At the r2SCAN+rVV10 level, H2 adsorbed on a full inhibitor layer of methanesulfonic acid (bound by MeSO3H → CH3SO3* + ½ H2; 5.7 per nm²) on bare Ru(0001) (1.57 nm² cell) (remark: the reference surface relaxed to a lower form) shows a d_min(H_molecule–Ru_surface) of 1.80 angstrom, a greatest lengthening of any hydrogen–hydrogen bond in the molecule upon adsorption of 12 % and a Q_Bader(adsorbate) of 0.07 e.